Computed values

extra O atom at an interstitial site near the amorphous SiO2/amorphous InGaZnO4 interface, 6.2 Å inside amorphous InGaZnO4 from interface 2, coordinated by 1 In, 1 O and 1 Zn in the +2 charge state and by 2 Ga, 1 In and 1 Zn in the -2 state; r2SCAN meta-GGA (remark: one site in one model; a metastable level in HSE06; the glass itself may hold the carrier; the defect moves or rebonds away from this site; the same calculation in HSE06 missed its lab check); +1/0 CTL referenced to the VBM of amorphous InGaZnO4 0.27 eV; 0/-1 CTL referenced to the VBM of amorphous InGaZnO4 1.28 eV
Ga vacancy near the buried interface between amorphous Al2O3 (top) and amorphous InGaZnO4 (bottom), depth in a-InGaZnO4 = 0.4 Å, relative to interface 1; HSE06 hybrid DFT (remark: one site in one model; a metastable level; includes a wider rearrangement of the stack; this method missed its lab check); 0/-1 CTL referenced to the VBM of amorphous InGaZnO4 1.61 eV